First-principles data

Compound  Symmetry  experimental value  Theory  Result
Cu2Bi2O5Br  No. 123  -  r2SCAN+rVV10  total magnetic moment per atom 0.00 μB/atom
Hg3Te2Cl2  No. 199  -  PBE  total magnetic moment per atom 0.00 μB/atom
Tc2BaAs2  No. 139  -  r2SCAN  crystal density 7.30 g/cm³; E_compound − E_competing phases 81 meV/atom; E_coh per atom 4.69 eV/atom; density of states at the Fermi level 0.51 per eV per atom
magnesium antimonide  No. 164  band gap 0.82 eV (α, 298 K)  r2SCAN  calculated electronic band gap 0.60 eV
Mg(HF)2(BF4)2  P21/c  -  r2SCAN+rVV10  V/N 10.6 A^3/atom
TiHfBa2O6  No. 225  -  HSE06  calculated lowest direct bandgap 3.99 eV
TiLi4Se4  No. 121  -  r2SCANh  calculated lowest direct bandgap 3.38 eV; crystal density 3.08 g/cm³; E_compound − E_competing phases 21 meV/atom
ReMo2MnLuO12  No. 146  -  r2SCAN+U  V/N 20.9 A^3/atom
Zn2Si2As3P  No. 5  -  r2SCAN  ε_elec from r2SCAN 10.59
CdBaSb  No. 12  -  r2SCAN  formation enthalpy -0.89 eV/atom
Al2LuGd  No. 123  -  r2SCAN  modulus of rigidity (G) 38 GPa; elastic modulus 95 GPa
Ni7MgCa2B2  No. 166  -  r2SCAN  total magnetic moment per atom 0.00 μB/atom
LuSbO3  No. 62  -  r2SCAN+rVV10  formation enthalpy -2.60 eV/atom
tetragonal GeS2  I-42d  GeS2 (phase not stated): formation enthalpy -125.4 kJ/mol (298 K)  HSEsol  formation enthalpy -0.38 eV/atom
beryllium diboride  No. 160  -  PBE  total magnetic moment per atom 0.00 μB/atom
TaMnFe  Cmcm  -  r2SCAN  crystal density 11.95 g/cm³; E_coh per atom 5.36 eV/atom; density of states at the Fermi level 0.89 per eV per atom